DFT results

Al1 Ga3 N6 Sc2 (P2/m) / SevenNet-l3i5 (machine-learned potential) / energy of formation: -0.83 eV per atom
MgSn5O6 (P4mm) / SevenNet-0+D3(BJ) (machine-learned potential) / volume: 17.5 Å³ per atom